{"compound": "InGaZnO₄ (amorphous, low density, 5.24 g/cm³)", "system": "O atom (bonded to 1 In and 2 Ga; 2.87 Å from the defect) at an O vacancy holding two H (charge +2; as one H on metal and a hydroxyl; the missing O was bonded to 2 Ga and 1 Zn; nearest metals Ga at 1.9 Å, Ga at 1.9 Å, Zn at 2.6 Å, In at 3.6 Å and Ga at 3.8 Å)", "method": "r2SCAN meta-GGA", "remark": "not checked against measurements; a learned potential made the glass; without the cell's charged background, about 0.2 eV higher per unit of positive charge; with the core hole its sign may differ", "initial-state chemical shift of the O 1s binding energy from its mean in the defect-free film [eV]": -0.06, "initial-state O 1s core-level shift (CLS) from the same atom's binding energy in the pristine structure [eV]": -0.25}
{"compound": "a-In–Ga–Zn–O with cation ratio In:Ga:Zn = 2:2:1", "system": "O atom (bonded to 2 In and 2 Ga; 2.98 Å from the defect) at interstitial H (charge +1; as a hydroxyl; nearest metals Ga at 2.5 Å, Zn at 2.6 Å, In at 2.8 Å, In at 2.8 Å and In at 3.0 Å)", "method": "r2SCAN meta-GGA", "remark": "not checked against measurements; a learned potential made the glass; without the cell's charged background, about 0.2 eV higher per unit of positive charge; with the core hole its sign may differ", "initial-state chemical shift of the O 1s binding energy from its mean in the defect-free film [eV]": 0.18, "initial-state O 1s core-level shift (CLS) from the same atom's binding energy in the pristine structure [eV]": 0.27}
{"compound": "amorphous In-Zn oxide (In:Zn = 1:1)", "system": "O atom (bonded to 3 In and 1 Zn; 2.82 Å from the defect) at an O vacancy (charge +2; the missing O was bonded to 2 In and 2 Zn; nearest metals Zn at 2.1 Å, In at 2.3 Å, In at 2.5 Å, Zn at 3.0 Å and Zn at 3.1 Å)", "method": "r2SCAN meta-GGA", "remark": "not checked against measurements; a learned potential made the glass; without the cell's charged background, about 0.2 eV higher per unit of positive charge; with the core hole its sign may differ", "initial-state chemical shift of the O 1s binding energy from its mean in the defect-free film [eV]": 0.23, "initial-state O 1s core-level shift (CLS) from the same atom's binding energy in the pristine structure [eV]": 0.27}
{"compound": "amorphous In-Ga-Zn oxide (In:Ga:Zn = 4:1:1)", "system": "O atom (neighbours Ga at 1.81 Å (which has 4 O), In at 2.18 Å (6 O), In at 2.20 Å (5 O); 2.52 Å from the defect) at an O vacancy (charge +2; the missing O was bonded to 3 In and 1 Ga; nearest metals In at 2.2 Å, Ga at 2.2 Å, In at 2.4 Å, In at 2.7 Å and Zn at 3.0 Å)", "method": "r2SCAN meta-GGA", "remark": "not checked against measurements; a learned potential made the glass; includes a lasting rearrangement of the glass; without the cell's charged background, about 0.2 eV higher per unit of positive charge; with the core hole its sign may differ", "initial-state chemical shift of the O 1s binding energy from its mean in the defect-free film [eV]": 0.19, "initial-state O 1s core-level shift (CLS) from the same atom's binding energy in the pristine structure [eV]": 0.67}
{"compound": "a-In–Ga–Zn–O with cation ratio In:Ga:Zn = 2:1:2", "system": "O atom (bonded to 1 In, 1 Ga and 1 Zn; 2.43 Å from the defect) at an O vacancy (charge 0; the missing O was bonded to 1 In and 2 Ga; nearest metals Ga at 1.6 Å, Ga at 1.6 Å, In at 2.7 Å, Ga at 3.2 Å and Zn at 3.3 Å)", "method": "r2SCAN meta-GGA", "remark": "not checked against measurements; a learned potential made the glass; with the core hole its sign may differ", "initial-state chemical shift of the O 1s binding energy from its mean in the defect-free film [eV]": 0.00, "initial-state O 1s core-level shift (CLS) from the same atom's binding energy in the pristine structure [eV]": 0.10}
{"compound": "a-In–Ga–Zn–O with cation ratio In:Ga:Zn = 1:4:1", "system": "O atom (bonded to 1 In, 1 Ga and 1 Zn; 2.94 Å from the defect) at an O vacancy holding one H (charge +1; as H on metal; the missing O was bonded to 1 In and 2 Ga; nearest metals Zn at 2.0 Å, In at 2.3 Å, Ga at 2.7 Å, Ga at 3.1 Å and Ga at 3.4 Å)", "method": "r2SCAN meta-GGA", "remark": "not checked against measurements; a learned potential made the glass; includes a lasting rearrangement of the glass; without the cell's charged background, about 0.2 eV higher per unit of positive charge; with the core hole its sign may differ", "initial-state chemical shift of the O 1s binding energy from its mean in the defect-free film [eV]": -0.12, "initial-state O 1s core-level shift (CLS) from the same atom's binding energy in the pristine structure [eV]": 0.20}
{"compound": "a-In–Ga–Zn–O with cation ratio In:Ga:Zn = 1:1:2", "system": "O atom (bonded to 1 Ga and 3 Zn; 3.81 Å from the defect) at an O vacancy holding one H (charge +1; as H on metal; the missing O was bonded to 1 In and 2 Zn; nearest metals Zn at 1.8 Å, In at 2.0 Å, Zn at 2.8 Å, Zn at 2.9 Å and Zn at 3.0 Å)", "method": "r2SCAN meta-GGA", "remark": "not checked against measurements; a learned potential made the glass; without the cell's charged background, about 0.2 eV higher per unit of positive charge; with the core hole its sign may differ", "initial-state chemical shift of the O 1s binding energy from its mean in the defect-free film [eV]": -0.05, "initial-state O 1s core-level shift (CLS) from the same atom's binding energy in the pristine structure [eV]": 0.12}
{"compound": "amorphous indium zinc oxide with an atomic In:Zn ratio of 1:3", "system": "O atom (bonded to 2 In and 2 Zn; 3.05 Å from the defect) at an O vacancy (charge +2; the missing O was bonded to 1 In and 3 Zn; nearest metals Zn at 1.9 Å, In at 2.6 Å, Zn at 2.7 Å, Zn at 2.7 Å and Zn at 3.1 Å)", "method": "r2SCAN meta-GGA", "remark": "not checked against measurements; a learned potential made the glass; without the cell's charged background, about 0.2 eV higher per unit of positive charge; with the core hole its sign may differ", "initial-state chemical shift of the O 1s binding energy from its mean in the defect-free film [eV]": 0.65, "initial-state O 1s core-level shift (CLS) from the same atom's binding energy in the pristine structure [eV]": 0.28}
{"compound": "a-In–Ga–Zn–O with cation ratio In:Ga:Zn = 2:1:1", "system": "O atom (bonded to 1 In and 2 Ga; 2.92 Å from the defect) at interstitial H (charge -1; as H on metal; nearest metals Zn at 1.6 Å, In at 2.1 Å, Ga at 2.7 Å, Zn at 2.8 Å and In at 3.2 Å)", "method": "r2SCAN meta-GGA", "remark": "not checked against measurements; a learned potential made the glass; usually not the lowest form at this charge; without the cell's charged background, about 0.2 eV higher per unit of positive charge; with the core hole its sign may differ", "initial-state chemical shift of the O 1s binding energy from its mean in the defect-free film [eV]": 0.09, "initial-state O 1s core-level shift (CLS) from the same atom's binding energy in the pristine structure [eV]": -0.08}
{"compound": "amorphous indium gallium oxide with an atomic In:Ga ratio of 3:1", "system": "O atom (bonded to 2 In and 1 Ga; 3.93 Å from the defect) at interstitial H (charge -1; as a hydroxyl; nearest metals In at 2.4 Å, In at 2.5 Å, In at 2.6 Å, Ga at 2.9 Å and In at 2.9 Å)", "method": "r2SCAN meta-GGA", "remark": "not checked against measurements; a learned potential made the glass; it may ionize in a larger cell; metals trap two of the electrons, and in HSE06 such forms are almost never as stable as charge +1; without the cell's charged background, about 0.2 eV higher per unit of positive charge; with the core hole its sign may differ", "initial-state chemical shift of the O 1s binding energy from its mean in the defect-free film [eV]": -0.03, "initial-state O 1s core-level shift (CLS) from the same atom's binding energy in the pristine structure [eV]": -0.06}
{"compound": "a-In–Ga–Zn–O with cation ratio In:Ga:Zn = 10:1:1", "system": "O atom (bonded to 4 In; 2.74 Å from the defect) at an O vacancy (charge 0; the missing O was bonded to 3 In; nearest metals In at 2.0 Å, In at 2.1 Å, In at 2.3 Å, In at 2.9 Å and Zn at 3.2 Å)", "method": "r2SCAN meta-GGA", "remark": "not checked against measurements; a learned potential made the glass; it may ionize in a larger cell; with the core hole its sign may differ", "initial-state chemical shift of the O 1s binding energy from its mean in the defect-free film [eV]": 0.20, "initial-state O 1s core-level shift (CLS) from the same atom's binding energy in the pristine structure [eV]": 0.02}
{"compound": "a-In–Ga–Zn–O with cation ratio In:Ga:Zn = 5:1:3", "system": "O atom (of a hydroxyl; neighbours Zn at 2.00 Å (which has 3 O), Zn at 2.11 Å (4 O), Zn at 2.16 Å (5 O); H at 0.991 Å; 0.99 Å from the defect) at interstitial H (charge -1; as a hydroxyl; nearest metals Zn at 2.3 Å, Zn at 2.6 Å, Zn at 2.6 Å, In at 2.7 Å and Ga at 3.0 Å)", "method": "r2SCAN meta-GGA", "remark": "not checked against measurements; a learned potential made the glass; it may ionize in a larger cell; metals trap two of the electrons, and in HSE06 such forms are almost never as stable as charge +1; without the cell's charged background, about 0.2 eV higher per unit of positive charge; with the core hole its sign may differ", "initial-state chemical shift of the O 1s binding energy from its mean in the defect-free film [eV]": 0.45, "initial-state O 1s core-level shift (CLS) from the same atom's binding energy in the pristine structure [eV]": 0.35}
{"compound": "a-In–Ga–Zn–O with cation ratio In:Ga:Zn = 1:3:2", "system": "O atom (bonded to 1 In, 1 Ga and 1 Zn; 3.61 Å from the defect) at an O vacancy (charge +2; the missing O was bonded to 2 In, 1 Ga and 1 Zn; nearest metals In at 2.1 Å, Ga at 2.2 Å, Zn at 2.5 Å, Zn at 3.6 Å and In at 3.6 Å)", "method": "r2SCAN meta-GGA", "remark": "not checked against measurements; a learned potential made the glass; without the cell's charged background, about 0.2 eV higher per unit of positive charge; with the core hole its sign may differ", "initial-state chemical shift of the O 1s binding energy from its mean in the defect-free film [eV]": -0.21, "initial-state O 1s core-level shift (CLS) from the same atom's binding energy in the pristine structure [eV]": 0.04}
{"compound": "Ga₂O₃ in the amorphous state", "system": "O atom (bonded to 3 Ga; 2.85 Å from the defect) at an O vacancy holding two H (charge +2; as one H on metal and a hydroxyl; the missing O was bonded to 3 Ga; nearest metals Ga at 1.8 Å, Ga at 1.9 Å, Ga at 2.2 Å, Ga at 2.8 Å and Ga at 2.9 Å)", "method": "r2SCAN meta-GGA", "remark": "not checked against measurements; a learned potential made the glass; without the cell's charged background, about 0.2 eV higher per unit of positive charge; with the core hole its sign may differ", "initial-state chemical shift of the O 1s binding energy from its mean in the defect-free film [eV]": 0.95, "initial-state O 1s core-level shift (CLS) from the same atom's binding energy in the pristine structure [eV]": 0.42}
{"compound": "amorphous indium gallium oxide with an atomic In:Ga ratio of 1:1", "system": "O atom (bonded to 1 In and 2 Ga; 2.71 Å from the defect) at an O vacancy (charge +2; the missing O was bonded to 2 In and 1 Ga; nearest metals In at 2.1 Å, Ga at 2.5 Å, In at 2.6 Å, In at 3.2 Å and In at 3.3 Å)", "method": "r2SCAN meta-GGA", "remark": "not checked against measurements; a learned potential made the glass; includes a lasting rearrangement of the glass; without the cell's charged background, about 0.2 eV higher per unit of positive charge; with the core hole its sign may differ", "initial-state chemical shift of the O 1s binding energy from its mean in the defect-free film [eV]": 0.07, "initial-state O 1s core-level shift (CLS) from the same atom's binding energy in the pristine structure [eV]": 0.03}